We ran HSE06 on a missing nitrogen atom with 2 added fluorine atoms near the Al0.25Ga0.75N(0001)/Al2O3 interface (in the Al0.25Ga0.75N, 1.5 Å away from interface 1 with Al2O3, gallium face (0001)) (remark: one site in one model; the defect moves or rebonds away from this site; not checked against measurements) and found that its binding energy (positive if bound) relative to 2 separate atoms of interstitial F 5.1 Å into the Al0.25Ga0.75N (Fermi level at the CBM of Al0.25Ga0.75N) is 4.78 eV.